B-Ta2O5 (space group C2/c), Ru on Ta's site
functional: r²SCAN with HSE06 band edges
remark: further charges may be stable
FWHM at 300 K of the luminescence from hole capture by a centre of charge -1: 0.58 eV

strontium vanadate fluoride (space group P6_3/m), substitutional lanthanum impurity at the strontium site (La_Sr), Wyckoff 4f, x = 1/3, y = 2/3, z = 0.0
functional: r²SCAN with HSE06 band edges
remark: further charges may be stable
FWHM at 300 K of the luminescence from hole capture by a centre of charge 0: 0.47 eV

melilite-type Ba2MgGe2O7, substitutional aluminum impurity at the germanium site (Al_Ge)
functional: r²SCAN with HSE06 band edges
emission linewidth at 300 K for electron capture by the 0 charge state: 0.61 eV

K3Ag3As2 (space group R-3m), substitutional germanium impurity at the arsenic site (Ge_As)
functional: r²SCAN+rVV10 with HSE06 band edges
emission linewidth at 300 K for electron capture by the 0 charge state: 0.24 eV

BiZn2VO6 (space group P-1), substitutional silicon impurity at the vanadium site (Si_V)
functional: r²SCAN with HSE06 band edges
remark: further charges may be stable
emission linewidth at 300 K for electron capture by the 0 charge state: 0.54 eV

LaZnPO (space group P4/nmm), oxygen-on-phosphorus antisite defect (O_P)
functional: r²SCAN with HSE06 band edges
FWHM at 300 K of the luminescence from hole capture by a centre of charge -1: 0.36 eV

Ba2Hf3O8 (space group C2/m), Al on Hf's site, site 4h at 0 0.26 0.5
functional: r²SCAN with HSE06 band edges
emission linewidth at 300 K for electron capture by the 0 charge state: 0.74 eV

Mg2SnGeP4 (space group I-4), substitutional antimony impurity at the tin site (Sb_Sn)
functional: r²SCAN with HSE06 band edges
FWHM at 300 K of the luminescence from hole capture by a centre of charge 0: 0.31 eV